AM05 gives Ba2SiSe2S3 (Cm) (remark: doubtful: it includes the strain energy of another functional's geometry) an energy of formation of -1.30 eV/atom.

r2SCAN gives an isolated sheet of W2O3I4 (C2/m) (layer count 1) (remark: doubtful: it includes the strain energy of another functional's geometry) an energy of formation of -1.24 eV/atom.

MACE-MPA-0 (machine-learned potential) gives Yb3AgHg2Ge3 (Amm2) an energy of formation of -0.53 eV/atom.

PET-OMat-S (machine-learned potential) predicts that WPt3Cu2 (P4/mmm) has an energy of formation of -0.22 eV/atom.

PBEsol predicts that BaAg2SnS3Se (P1) has an energy of formation of -0.77 eV/atom.

HSE06 gives Ag3La2GaO6 (C2/m) an energy of formation of -1.84 eV/atom.

mBEEF predicts that Pb3SeTe2 (C2/c) (remark: doubtful: it includes the strain energy of another functional's geometry) has an energy of formation of -0.44 eV/atom.

LDA predicts that Cs2Sr4BiSbO10 (C2/m) (remark: doubtful: it includes the strain energy of another functional's geometry) has an energy of formation of -2.36 eV/atom.